Calculated properties

Crystal, Case, Functional, Remark, Result
clean GaAs(110) surface, -, r2SCAN ΔSCF on r2SCAN+rVV10 geometries, "its calibration, in a metal, may not carry over", "gallium 2p3/2 ionisation energy (interior line, approx. 4 Å below the surface, relative to vacuum, calibrated against a single measured line) 1121.82 eV; arsenic 3d5/2 ionisation energy (interior line, approx. 4 Å below the surface, relative to vacuum, calibrated against a single measured line) 45.70 eV"
clean TiN(100) surface, "MoF6 adsorbed on a full inhibitor layer of butanethiol (bound by BuSH → C4H9S* + ½ H2; 5.6 per nm²), less one molecule per cell,, at a gas pressure of 10 Pa, in a 1.78 nm² simulation cell", transition-state theory on r2SCAN+rVV10, "not checked against measurements; it binds more strongly between the inhibitors; the adsorbed precursor is ionized, so this holds only at about one per cell; the reference layer relaxed to a lower form; with estimated vibrations", "base-10 logarithm of the equilibrium fractional coverage of the intact adsorbate at 400 °C, without reactions -3.9"